Calculations on an Au interstitial in B3 aluminum phosphide with r2SCAN meta-GGA yield a nearest-neighbor Au-P distance (charge state +1) of 2.40 Å.